At the r2SCAN+rVV10 level, HNiPr2/Cu(111), clean surface (1.14 intact molecules per nm²) shows a shortest bond from adsorbate N to surface Cu of 2.19 angstrom, a largest C-N bond length change upon adsorption of 0.035 angstrom, a largest C-C bond length change upon adsorption of -0.016 angstrom and a largest C-H bond length change upon adsorption of 0.010 angstrom.